Computed values

compound & space group & system & theory & remark & speed of sound (longitudinal, polycrystalline) [km/s] & polycrystalline transverse sound velocity [km/s] & θD from elastic constants [K] & measured \\
\hline
GeP2 & Pa-3 & - & SevenNet-0 (machine-learned potential) & - & 5.237 & 2.630 & 334.5 & - \\
Ta3WC4 & Pm-3m & - & PET-MAD-S 1.6 (machine-learned potential) & - & 5.754 & 3.222 & 481.8 & - \\
Sc4SiTe3 & Pm-3m & - & MACE-MPA-0 (machine-learned potential) & - & 4.736 & 2.752 & 314.0 & - \\
perovskite-type CeRh3B & - & - & CHGNet 0.3.0 (machine-learned potential) & - & 4.863 & 1.531 & 209.2 & - \\
TiMnCoGa & F-43m & - & MACE-MPA-0 (machine-learned potential) & - & 5.845 & 3.331 & 471.9 & - \\
MnIn2 & P4/mmm & - & DFT (PBEsol) & - & 4.297 & 2.487 & 300.9 & - \\
MnNiZn2 & I4/mmm & at 3 GPa & DFT (PBEsol) & - & 5.369 & 2.725 & 397.2 & - \\
ZrFe2Ge & Fm-3m & - & vdW-DF & - & 6.016 & 3.332 & 457.1 & - \\
RuMn & P4/mmm & - & HSE06 hybrid DFT & doubtful: it relaxed to a cell whose proportions differ from the given one's by over 8% & 4.784 & 2.233 & 304.0 & - \\
3C-Ag & - & - & GFN1-xTB (tight binding) & - & 3.891 & 1.568 & 198.4 & longitudinal speed of sound 3.6 km/s (approximate), transverse speed of sound 1.6 km/s (isotropic), Debye temperature 226 K (from elastic constants, T to 0 K) \\
Sc3Hf2TaCo6 & Cmmm & - & r2SCAN meta-GGA & - & 5.144 & 2.958 & 392.1 & - \\
TiMo15 & Pm-3m & - & HSE06 hybrid DFT & - & 6.725 & 3.614 & 483.1 & - \\
EuNi2In2 & C2/m & - & HSE06 hybrid DFT & - & 3.483 & 1.796 & 217.2 & - \\
CsCl-type ScAu & - & - & PET-OMAD-S (machine-learned potential) & - & 3.883 & 1.919 & 240.9 & - \\
MoMnFeZn & F-43m & - & PET-OMat-S (machine-learned potential) & - & 5.880 & 3.000 & 430.9 & - \\
ScIr2Al & Fm-3m & - & PET-MAD-S 1.6 (machine-learned potential) & - & 5.209 & 2.946 & 394.9 & - \\